When tetragonal bismuth oxychloride is calculated with B3LYP (remark: it relaxed far from the starting structure), the lattice constant a is 3.909 Å and the cell length c is 8.863 Å. As measured, BiOCl (P4/nmm) has a = 3.89, c = 7.36 Å (PbFCl type).